With r²SCAN, we obtain for C11b WSi2 with Ti substituted on W sites at the (114)[1-10] symmetric tilt grain boundary (W substitutional site, 1.1 Å off the boundary plane, 1 solute/0.82 nm²) (remark: not checked against measurements) a solute segregation energy, referenced to a substitutional site in bulk WSi2 (negative values favour segregation) of -0.17 eV.